When Ba3CaS4 (space group P4/mmm) (on the lattice of Ba3CaSe4) is calculated with DFT (r2SCAN), the frequency of the lowest Γ-point optical mode (negative values denote imaginary frequencies) is -79.77 cm^-1, the mean electronic dielectric constant ε$_∞$ is 4.252, the directionally averaged long-wavelength refractive index is 2.062 and the birefringence n$_∥$ − n$_⊥$ relative to the optic axis is 0.001.
When BeLi2Cl4 (space group I-42m) is calculated with hybrid DFT (HSE06), the theoretical band-gap energy is 7.6 eV.
When PdCu$_2$Ti$_3$ (space group P4/mmm) is calculated with DFT-PBEsol, the density of electronic states g(E) within roughly 0.2 eV on either side of the Fermi level is 1.280 states/eV per atom, the directionally averaged bare plasma frequency is 5.381 eV, the Drude plasma frequency for light polarized in the basal plane is 5.756 eV, the free-carrier plasma energy in the c direction is 4.538 eV, the orientationally averaged ρλ figure of merit is 6.102 10⁻¹⁶ Ω m² and the ρλ figure of merit for basal-plane transport is 5.379 10⁻¹⁶ Ω m².
We ran mBEEF on Sr2Cr3As2O2 (space group I-4m2) (at 8 GPa) and found that its theoretical band-gap energy is 0.0 eV.
We ran DFT (r2SCAN) on TaTiW2 (space group Fm-3m) and found that its density of electronic states g(E) within roughly 0.2 eV on either side of the Fermi level is 1.139 states/eV per atom, its average electron speed at the Fermi level is 5.500 10⁵ m/s, its directionally averaged bare plasma frequency is 8.160 eV and its orientationally averaged ρλ figure of merit is 4.796 10⁻¹⁶ Ω m².
We ran DFT-PBEsol on InAlSTe (space group Pm) (-0.5% biaxial strain in the (001) plane) and found that its frequency of the lowest Γ-point optical mode (negative values denote imaginary frequencies) is 37.80 cm^-1, its mean electronic dielectric constant ε$_∞$ is 13.68 and its directionally averaged long-wavelength refractive index is 3.698.
When SnSi$_6$C (space group P$\bar{4}$2m) ((001) in-plane biaxial strain of -1.2%) is calculated with BLYP, the V/N is 20 Å^3/atom.
When Sr$_2$OTe (space group P4/nmm) is calculated with r2SCAN+D4, the V/N is 27 Å^3/atom.